Ge6SiC (Cm), (010) surface plane, 5.6 Å film / HISS / calculated bandgap energy 0.00 eV
LaY14Zr (P4/mmm), V(Y)⁰ defect (site 5 of 5), 32-atom cell / HISS / density of states within about 0.4 eV of the Fermi energy 1.312 states/eV per atom
hexagonal YGaO3 (P63cm) / HSE12 / calculated width of the largest electronic gap close to E_F 5.272 eV / calculated energy separation between the highest filled and lowest empty states 5.272 eV
La5Zn3 (P4/mmm) / DFT-HSE06 / density of states within about 0.4 eV of the Fermi energy 0.830 states/eV per atom
Ba2In3Bi2, (100) thin film, about 12 Å thick (on the ordered crystal's own axes), with As for the outermost Bi / DFT-HSE06 (remark: doubtful: this k-mesh is coarse for a metal) / workfunction 3.23 eV
V2Ir3Al (P4/mmm), In substituting for Al, 1 in 4 / DFT-r2SCAN / density of states within about 0.4 eV of the Fermi energy 0.772 states/eV per atom
Ba3GeO (Pnma), (100) surface, 7.5 Å film / DFT-r2SCAN / VBM depth below vacuum 1.78 eV
VOF2 (Imm2) / rev-vdW-DF2 / net magnetic moment μ 0.25 Bohr magnetons per atom